Within DFT (PBE), SiGeN₂O in P2₁ is found to have a formation energy of -1.1 eV per atom. Within MACE-MPA-0 (machine-learned potential), Ga₄Al₂P₃SbAs₂ in Cm is found to have a bulk modulus of 74 GPa. Within PET-OMAD-S (machine-learned potential), CuSnP₂ in I4̄2d is found to have a bulk modulus of 79 GPa. the (111) L12 PdCu₃ surface in Pm3̄m (8.6 Å film) was studied in DFT (PBE), where its surface energy equals 1.3 J/m². Within DFT (PBEsol), the (110) ordered Hf₀.₅Zr₀.₅N surface in P4/mmm (6.9 Å film) is found to have a density of states within about 0.2 eV of the Fermi level of 0.323 states/eV per atom. AlB₂N₃ in Amm2 was studied in r²SCAN+rVV10, where its mean distance from Al to its 3 nearest neighbours equals 1.784 Å. Se substituting for I (next to 2 Cd) in CdMgBr2I2 in Pmm2 (1 in 8) was studied in PBE+D3(BJ), where its net spin moment of the cell equals 1.002 μB and its largest spin moment on one atom equals 0.485 μB. A sheet of BiSb₃O₂S₄ was studied in HSE06+D3(BJ) (remark: doubtful: it includes the strain energy of another functional's geometry), where its energy of mixing from Sb2OS2 and Bi2OS2 as such sheets equals 25.13 meV/atom. Within DFT (PBE), the (110) V₂CN surface in P4/mmm (8.3 Å film) is found to have a work function of 4.0 eV. Within HSE03, a sheet of Hf₂ZrSeS₅ is found to have an ionization potential of 6.6 eV. CoZnTe₂ in P3̄m1 was studied in SevenNet-l3i5 (machine-learned potential), where its volume equals 20 Å³ per atom. Within revTPSS, the (101̄0) Sc₂GaN₃ surface in P3̄m1 (5.5 Å film) is found to have an electron affinity of 3.2 eV. N substituting for O (site 1 of 2) in HfZrSi2O8 in I-4m2 (12.5% N) was studied in DFT (PBE) (remark: doubtful), where its largest spin moment on one atom equals 0.531 μB. A (10-10) film of NbN (about 10 Å thick, with Ta for the outermost Nb) was studied in HSE06 hybrid DFT (remark: doubtful: this k-mesh is coarse for a metal), where its work function equals 4.0 eV. Within PBE+U, a phosphorus-on-oxygen substitution (P_O) in cubic SrTiO₃ in Pm3̄m (1 in 24) is found to have a net spin moment of the cell of 1 μB and a largest spin moment on one atom of 0.484 μB. Within HSE06 hybrid DFT, the (001) surface of ε-FeSi in P213 (8.8 Å film) is found to have a net magnetic moment of 0.9 μB per atom. A sheet of CrOCl was studied in DFT (PBEsol), where its ionization potential equals 5.5 eV. Within PBE0+D3(BJ), an erbium-on-titanium substitution (Er_Ti) in TiO₂ in Imma (under +3% of biaxial strain in the (100) plane, 1 in 10) (remark: doubtful) is found to have a computed widest gap near the Fermi level of 2.747 eV. Experimentally, undoped TiO2 (anatase, I41/amd) has a band gap of 3.23 eV. the (112̄0) CdMnTe₂ surface in P3m1 (9.0 Å film) was studied in PBE+U (remark: not the ground state; doubtful: it includes the strain energy of another functional's geometry), where its surface energy equals 0.2 J/m². A neutral vacancy on the germanium sublattice (V_Ge) (site 7 of 7) in Ge₇C in P3m1 (32-atom cell) was studied in GFN1-xTB (tight binding), where its density of states within about 0.4 eV of the Fermi level equals 0.248 states/eV per atom. Within PBE+D3(BJ), ordered MoTe₀.₅S₁.₅ in Cm is found to have a hole mass (harmonic mean over directions) of 0.912 m_e. A sheet of CeTe₃ in Cmcm (1 layer) was studied in PBE+D3(BJ), where its net magnetic moment equals 0.2 μB per atom. the (010) HfSnO₄ surface in Cmmm (13.6 Å film) was studied in DFT (PBEsol), where its mean distance to the nearest neighbour equals 2.021 Å, its distance between the film's outermost nuclei equals 13.16 Å and its shortest distance between two atoms equals 1.968 Å. the (010) Zr₃WRu₂Si₃ surface in Amm2 (11.9 Å film) was studied in r2SCAN meta-GGA, where its work function equals 3.9 eV. Within r²SCAN+D3(BJ), a sheet of BiSbSTe2 in R3m (3 layers) (remark: doubtful) is found to have an ionization potential of 4.0 eV. Within r²SCAN+rVV10, a neutral vacancy on the arsenic sublattice (V_As) (next to 4 In) in GaInAsSb in P3m1 (36-atom cell, from the pure elements) (remark: doubtful: it includes the strain energy of another functional's geometry) is found to have a formation energy of 2.9 eV. Within SCAN, a neutral Si vacancy in beta-Si3N4 in P63/m (42-atom cell, Si-rich) (remark: doubtful: it includes the strain energy of another functional's geometry) is found to have a formation energy of 12.0 eV. Within DFT-LDA, ScSbSe2Te in R3m (remark: doubtful: it includes the strain energy of another functional's geometry) is found to have a formation energy of -0.8 eV per atom. Within rev-vdW-DF2, a sheet of 2H-MoTe₂ in P6₃/mmc (2 layers) is found to have an ionization potential of 5.1 eV. When MoTe2 (P63/mmc) is measured, the ionisation energy is 4.9 eV ((0001) face, photoemission). ZrTiPt₂Te₈ in P2/m was studied in rSCAN, where its density of states within about 0.4 eV of the Fermi level equals 0.367 states/eV per atom. The (110) surface plane of hawleyite (CdS) (4.2 Å film) was studied in rSCAN, where its electron affinity equals 3.9 eV. In the lab, CdS (P63mc) shows an electron affinity of 4.5 eV. Ti₂AlGaO₆ in R3 was studied in MACE-MPA-0 (machine-learned potential), where its elastic constant C44 equals 63.50 GPa, its highest zone-centre vibration of the computed cell equals 587.5 cm⁻¹, its energy of mixing from AlGa3O6 and Ti3AlO6 in the R3 structure equals 66.38 meV/atom, its Poisson's ratio (Hill average) equals 0.332, its longitudinal speed of sound in a polycrystal equals 7.568 km/s and its transverse speed of sound in a polycrystal equals 3.795 km/s.